Calculated properties

hydroxylated α-cristobalite SiO₂(101) with 4.9 single silanols per nm², reaction O-GaMe2* + NH3 → O-GaMe(NH2)* + CH4 (co-reactant's ligand exchange; following O-H* + GaMe3 → O-GaMe2* + CH4; the grafted Ga is bonded to one O and one OH of the surface), slab model with a 1.63 nm² lateral cell by ωB97M-V//r2SCAN+rVV10 (remark: r2SCAN+rVV10 missed its lab check on barriers) => Ea from the adsorbed state 1.49 eV, relative energy of the transition state (zero = separated reactants) 0.52 eV, reverse barrier from the adsorbed products 0.94 eV
dimerized Si(100)-(2×1) with one terminal Si-Cl bond per dimer atom, etch step (*O)2(*SiCl)SiCl + HCl(g) → (*O)(*SiCl)SiCl2 + *OH (HCl breaking the Si-O back bond; O inserted in two of its back bonds), simulation box with 1.18 nm² in-plane area by HSE06-D3(BJ)//r2SCAN+rVV10 (remark: r2SCAN+rVV10 missed its lab check on barriers) => Ea (from the adsorbed state) 1.54 eV, transition state energy ETS referenced to the free reactants 1.37 eV, ΔE‡_rev 1.06 eV, overall activation barrier ΔE‡ (largest uphill difference between any state and a subsequent one) 1.54 eV